First-principles data

Compound  Case  Method  Remark  Result
a-Al2O3 functionalized with OH at 7.2 groups/nm²  surface Al atom (bonded to 4 O, and to N of the adsorbate; 1.0 Å below the adsorbate-free surface's top heavy atom) beside intact adsorbed Ta(NMe2)5, coverage 0.45 per nm²  r2SCAN ΔSCF on r2SCAN+rVV10 geometries  its lab check passed, but had no case like this; one small patch, and a learned potential made the glass; the surface is metastable, as it has a lower form; partly dissociated, with a bond stretched by over 18%; at best metastable, as a reacted form is lower; a bond of the surface opens  aluminum 2p3/2 core-electron binding energy shift (ΔCEBE) from the same level in the substrate 0.18 eV; initial-state term of ΔEB(Al 2p3/2) relative to the substrate line 0.20 eV; final-state relaxation term in BE(Al 2p3/2) − BE(substrate Al 2p3/2) -0.02 eV
bare AlN (10-10) substrate  surface Al atom (bonded to 3 N, and to F of the adsorbate; level with the adsorbate-free surface's top heavy atom; one of 2 alike) beside reacted XeF2 (split into Xe (on Al) and 2 × F (on Al)), coverage 1.08 per nm²  PBEsol ΔSCF on r2SCAN+rVV10 geometries  its lab check passed, but had no case like this; other products may be lower; less sure, as electrons probably drifted into a level that the hole pulls down  aluminum 2p3/2 core-electron binding energy shift (ΔCEBE) from the same level in the substrate 0.29 eV